Computed values

compound & symmetry & functional & result & lab value \\
\hline
trigonal PdK$_{2}$F$_{6}$ & P$\bar{3}$m1 & r²SCAN & elastic shear modulus 16.1 GPa; Young's modulus (Y) 41.5 GPa; transverse contraction ratio 0.29; calculated density 3.80 g cm⁻³; modulus of hydrostatic compression 32.5 GPa; universal anisotropy 0.70 & - \\
Sc$_{2}$CdS$_{4}$ thiospinel & - & HSE06 & computed minimum direct band gap 1.97 eV; computed band gap with SOC 1.94 eV & optical gap 2.3 eV (spinel, optical absorption) \\
orthorhombic Ga$_{2}$ZnMg$_{6}$ & Immm & r²SCAN & Bader volume averaged over Mg sites 8.8 Å³; Bader volume averaged over Zn sites 47.3 Å³; Bader volume averaged over Ga sites 50.1 Å³ & - \\
tetragonal AlTi$_{8}$C$_{4}$ & I4/m & r²SCAN & imaginary part of the interband dielectric function at 3 eV 15; imaginary part of the interband dielectric function at 5 eV 9.4 & - \\
hexagonal MnTi$_{6}$P$_{2}$ & P$\bar{6}$2m & r²SCAN + SOC & MAE density 0.084 MJ/m³; E$_{MAE}$ 0.070 meV per magnetic atom; anisotropy field 0.74 T; magnetic hardness parameter √(K/(μ₀M_s²)) 1.15; BH_max limit 16 kJ/m³; spin contribution to the magnetization 0.28 T & - \\
K2PdAt4 & P4/mmm & r²SCAN+rVV10 & hole effective mass in the ab plane 0.43 m_0; effective mass of holes in the c direction 4.0 m_0 & - \\
monoclinic Al$_{3}$Nb$_{2}$Sc$_{4}$C$_{3}$ & C2/c & r²SCAN & number of electrons in occupied 3d states per Sc atom 1.8; band center ε_3d − E$_{F}$ of occupied Sc states -2.03 eV; number of electrons in occupied 4d states per Nb atom 4.0; band center ε_4d − E$_{F}$ of occupied Nb states -2.73 eV; number of electrons in occupied 3p states per Al atom 2.3; band center ε_3p − E$_{F}$ of occupied Al states -2.20 eV & - \\
Sr2Pd5Cu2Sb & P4/mbm & r²SCAN & density of states at the Fermi level 0.19 per eV per atom & - \\
tetragonal HfBaSeS$_{2}$ & P4/mmm & r²SCAN+rVV10 shifted to the HSE06 gap & ordinary refractive index at 589 nm 3.45; refractive index at 589 nm for light polarized along c 3.41 & - \\
orthorhombic MgSr$_{5}$Ba$_{2}$ & Pbam & r²SCAN & net magnetic moment μ 0.01 Bohr magnetons per atom & - \\
tetragonal LaLiSb$_{2}$ & P4/nmm & r²SCAN+rVV10 & E$_{f}$ -1.06 eV atom⁻¹ & - \\
monoclinic InMnNaCl$_{4}$ & P2$_{1}$/m & r²SCAN+U+rVV10 shifted to the HSE06 gap & real part of the refractive index for E ∥ b at 589 nm 1.86; index of refraction along a at a wavelength of 589 nm 1.90; RI (λ = 589 nm, ⊥ ab plane) 1.94 & - \\
tetragonal PtRhSr$_{2}$N & P4/mmm & HSE06 & largest sphere-integrated Rh moment magnitude 0.59 μB & - \\
tetragonal Pt$_{4}$MnSc$_{3}$ & P4/mmm & r²SCAN & computed bandgap energy 0.00 eV & - \\
monoclinic PaCuBaS$_{4}$ & P2$_{1}$/m & r²SCAN & volume per atom 23.2 Å³ per atom & - \\
Rb2SiS4 & C2/m & r²SCAN + SOC & valence-band spin-splitting energy 0.00 meV; valence-band spin-splitting coefficient α 0.00 eV Å; spin-orbit-induced spin splitting in the conduction band 0.00 meV; k-linear conduction-band spin-splitting coefficient 0.00 eV Å & - \\
ThPtSi & I41md & r²SCAN & ⟨ε$_{2}$^inter⟩ (800–2500 nm) 29 & - \\
hexagonal close-packed Y & - & r²SCAN & spectral position of the reflectivity minimum 680 nm; dip reflectance 48 % & - \\
BaRuIn2Ga & P4/mmm & r²SCAN & density of states at the Fermi level 0.66 per eV per atom & - \\
tetragonal MoInSbO$_{6}$ & P4$_{2}$nm & r²SCAN & CBM effective mass 7.90 m_0 & - \\
orthorhombic AlMnGe & Amm2 & r²SCAN & first-neighbor distance r(Mn–Al) 2.49 Å; first-neighbor distance r(Mn–Ge) 2.50 Å & - \\
Ti3MoMn4 & P4/mmm & r²SCAN & resistivity × MFP, worst axis 47.0 ×10⁻¹⁶ Ω m² & - \\
monoclinic MnBaTlCl$_{5}$ & C2/c & r²SCAN+U+rVV10 & electron effective mass perpendicular to the ab plane 1.4 m_0; effective mass of electrons along the crystallographic a axis 1.9 m_0; electron m* (∥ b) 6.2 m_0 & - \\
cubic VTaTl$_{6}$S$_{8}$ & P$\bar{4}$3m & HSE06 & computed band gap with SOC 2.60 eV & - \\